compound	case	functional	result
activated complex of the gas-phase reaction in which SiH₄ silylates MoOF₄ to yield MoO(SiH₃)F₃ and HF	singlet path	ωB97X-V	magnitude of the imaginary vibrational frequency 1230 cm-1; Mo–H bond length (additional bond between the reactants) 1.95 Å; Mayer bond order of the extra molybdenum–hydrogen bond connecting the two reactant fragments 0.23; total Hirshfeld charge of the reactant 1 fragment -0.12 e
transition state of the gas-phase protolysis WH2Cp2 + HCl → WH2CpCl + CpH	singlet path	ωB97X-D3(BJ)	magnitude of the imaginary vibrational frequency 299 cm-1; W–H bond length (additional bond between the reactants) 2.34 Å; Mayer bond order of the extra tungsten–hydrogen bond connecting the two reactant fragments 0.14; total Hirshfeld charge of the reactant 1 fragment 0.50 e
transition state for NH₃ + cyclo[NHSiH₂NHSiH₂] → NH₂SiH₂NHSiH₂NH₂ in the gas phase	singlet path; second reactant: a molecular model of a silazane ring of two Si; surface modeled: silicon nitride	ωB97X-D3(BJ)	magnitude of the imaginary vibrational frequency 1001 cm-1; total Hirshfeld charge of the reactant 1 fragment 0.23 e
the transition state of the gas-phase addition WO2Cl2 + SiH4 → W(SiH3O)(OH)Cl2	singlet path	ωB97X-D3(BJ)	magnitude of the imaginary vibrational frequency 1316 cm-1; W–Si bond length (additional bond between the reactants) 3.36 Å; Mayer bond order of the extra tungsten–silicon bond connecting the two reactant fragments 0.25; total Hirshfeld charge of the reactant 1 fragment -0.04 e
transition state of the gas-phase abstraction Ir(EtCp)(chd) + CH3 → Ir(cyclo[C(CH2CH2)CHCHCHCH])(chd) + CH4	doublet path; chd: 1,3-cyclohexadiene	ωB97X-D3(BJ)	magnitude of the imaginary vibrational frequency 1855 cm-1; total Hirshfeld charge of the reactant 1 fragment 0.03 e; net unpaired spin population on the atoms from the first reactant 0.51
the transition state of the gas-phase protolysis Ru(C2H5)Cp(CO)2 + HCl → Ru(C2H5)Cl(CO)2 + CpH	singlet path	ωB97X-V	magnitude of the imaginary vibrational frequency 121 cm-1; total Hirshfeld charge of the reactant 1 fragment -0.05 e
transition state of the gas-phase protolysis Si(CH3)3(N(CH3)2) + HCl → SiCl(CH3)3 + HN(CH3)2	singlet path	ωB97X-D3(BJ)	magnitude of the imaginary vibrational frequency 109 cm-1; total Hirshfeld charge of the reactant 1 fragment 0.18 e
transition state for conversion of NbBr₅ and N₂H₄ into Nb(NH₂NH)Br₄ and HBr by homogeneous vapor-phase protonolysis	singlet path, step 1 of 2	ωB97X-D3(BJ)	magnitude of the imaginary vibrational frequency 51 cm-1; Br–H bond length (additional bond between the reactants) 2.17 Å; Mayer bond order of the extra bromine–hydrogen bond connecting the two reactant fragments 0.22; total Hirshfeld charge of the reactant 1 fragment -0.34 e